Computed values

- Al2SnTe (I-42d), (110) surface: r²SCAN ionization potential 4.84 eV
- Ba<sub>2</sub>CuO<sub>3</sub> (barium copper oxide) (Immm, #71), (001) slab: r²SCAN ionization potential 2.00 eV